| Crystal | System | Method | Remark | Result |
|---|---|---|---|---|
| cassiterite (SnO<sub>2</sub>) | yttrium replacing tin, charge 0, spin 1/2, about Cs symmetry, nucleus: Y with 6 O at 2.13 to 2.38 Å, part of the defect, 2.38 Å from the atom with the most spin | PBEsol on HSE06 geometries | the isotropic part lacks core polarization | ⁸⁹Y isotropic hyperfine coupling constant 2.84 MHz; anisotropic ⁸⁹Y hyperfine parameter b (A∥ = a + 2b) 0.08 MHz |
| monolayer SnSiSeTe in the SnS structure (Si, Te above, Sn, Se below) | uniform polarization reversal at fixed lattice | LDA | not checked against measurements | polarisation switching barrier 7.11 meV per 4-atom cell |